Simulation summary

1. MoWS3Te in #187: PBE+D3(BJ) computed HOMO-LUMO energy gap ΔEHL 0.026 eV
2. nickel(II) metaphosphate in #15, neutral V_Ni (site 2 of 2), 36-atom cell: GGA-PBEsol M_tot per cell 5.999 μ_B, largest single-site spin moment (m_max) 1.805 μ_B
3. Mo4Ta in #69, (010) surface plane, 6.8 Å film: GGA-PBE electronic density of states near the Fermi level (within about 0.2 eV) 0.953 states/eV per atom
4. alpha-platinic oxide in #164, 2D sheet, 1 layer: HSE06@PBE computed lowest direct band-gap energy E_dir 3.762 eV
5. Mg6S2Se3Te in #156, Sb_S (site 1 of 2), 1 in 6: PBEsol+D3(BJ) (remark: doubtful: the moment doesn't fit the electron count, so bands are partly filled on this k-mesh) computed widest band gap in the vicinity of the Fermi level 1.746 eV, computed HOMO-LUMO energy gap ΔEHL 0.000 eV
6. W3S4Se2 in Cm, sheet, 1 layer: PBE+D3(BJ) cleaving energy 0.57 J/m^2
7. AlSc2N3 in #164, (10-10) surface plane, 13.4 Å film: GGA-PBE VBM depth below vacuum 3.91 eV
8. ordered Hf0.5Ti0.5Si2 in #38, neutral V_Si (site 3 of 4), 30-atom cell, from the pure elements: PET-MAD-S 1.6 (machine-learned potential) defect formation enthalpy ΔHf 1.54 eV